compound  symmetry  case  method  lattice strain perpendicular to the (0001) planes [%]
corundum-type Mg₄O₉Ta₂  -  -1.5% equibiaxial strain in (0001)  HSE06 hybrid DFT  0.915
Cr₂N₄NbW  P3m1  +1.6% equibiaxial strain in (0001)  r2SCAN meta-GGA  -1.319
Fe₇Ni₂  P3̄m1  +1.2% equibiaxial strain in (0001)  DFT (PBEsol)  -0.673
Ni₂PdSn₂  P3m1  +1% equibiaxial strain in (0001)  r2SCAN meta-GGA  -0.573
HfO₆ScTa  P3̄1c  -2.25% equibiaxial strain in (0001)  HSE06 hybrid DFT  2.575
C₃GaTi₄ MAX phase  -  +1% equibiaxial strain in (0001)  r2SCAN meta-GGA  -0.487
HfS₃Se₅Sn₃  P3m1  +1% equibiaxial strain in (0001)  r2SCAN+rVV10  -0.800
Be₄Cd₂Se₃Te₃  P3m1  +2.4% equibiaxial strain in (0001)  HSE06 hybrid DFT  -1.180
Au₉InSn₂  P6̄m2  -1.5% equibiaxial strain in (0001)  r2SCAN meta-GGA  1.983
Co₅Cu₃  R3̄m  +2.25% equibiaxial strain in (0001)  DFT (PBEsol)  -1.287
CoNi₃Sn₂  P3̄m1  -3.6% equibiaxial strain in (0001)  r2SCAN meta-GGA  2.499
Ge₆SiSn₅  P3m1  -1% equibiaxial strain in (0001)  r2SCAN meta-GGA  0.430